{"formula": "zinc-blende gallium arsenide", "sg": "F-43m, No. 216", "case": "complex formed by B at the Ga position and an interstitial H atom (B(Ga)–H(i)), charge +1", "xc": "r²SCAN", "remark": "such values missed their lab check; one k-point can split like atoms by about 0.3 eV", "initial-state As 3d BE shift vs. pristine bulk (one atom, 1.2 Å from defect center) [eV]": 1.02, "mean initial-state As 3d binding energy shift of 2 atoms at 2.6 Å from the defect centre, relative to the pristine crystal [eV]": 0.46, "initial-state As 3d BE shift vs. pristine bulk (one atom, 3.3 Å from defect center) [eV]": 0.43, "mean initial-state As 3d binding energy shift of 2 atoms at 3.8 Å from the defect centre, relative to the pristine crystal [eV]": 0.35, "initial-state As 3d BE shift vs. pristine bulk (one atom, 5.0 Å from defect center) [eV]": 0.36}
{"formula": "CuAu-type InGaAs2", "case": "C at the As position (C(As)), In and Ga in alternate (001) planes (the real alloy is mostly random), charge -1", "xc": "r²SCAN", "remark": "such values missed their lab check; one k-point can split like atoms by about 0.3 eV", "mean initial-state As 3d binding energy shift of 4 atoms at 3.9 Å from the defect centre, relative to the pristine crystal [eV]": -0.26, "mean initial-state As 3d binding energy shift of 2 atoms at 4.0 Å from the defect centre, relative to the pristine crystal [eV]": -0.27, "mean initial-state As 3d binding energy shift of 2 atoms at 4.1 Å from the defect centre, relative to the pristine crystal [eV]": -0.24, "mean initial-state As 3d binding energy shift of 3 atoms at 4.3 Å from the defect centre, relative to the pristine crystal [eV]": -0.25}